First-principles data

r²SCAN predicts that Al₄S₄TeSe [#44] has a mean bond length at the Te site for 2-fold coordination of 2.558 Å.
r²SCAN predicts that Ga2Al2TeS3Se2 [P1] has a mean bond length at the Te site for 2-fold coordination of 2.610 Å.
r²SCAN predicts that NaAlSnTe₃Se [#1] has a mean bond length at the Te site for 2-fold coordination of 2.696 Å.
r²SCAN gives Cs₃RbPd₂TeSe₃ [#1] (remark: doubtful: two programs disagree under PBEsol) a mean bond length at the Te site for 2-fold coordination of 2.634 Å.